Compound  Case  Theory  Remark  E(heaped or upright) − E(flat-lying) [eV]
3-atom Co cluster on α-SiO$_{2}$(101) (cristobalite) with a surface Cl density of 4.9 nm⁻²  prior to any reaction with the substrate  r2SCAN+rVV10  this method missed its lab check; may include a change of the surface itself; rests on an intact structure that is metastable against reacting with the surface; the flat form may be barely stable, or a saddle  -0.24
cluster of 6 In atoms on a single layer of 1T-PtSe$_{2}$  prior to any reaction with the substrate  rev-vdW-DF2  the same calculation in r2SCAN+rVV10 missed its lab check  0.29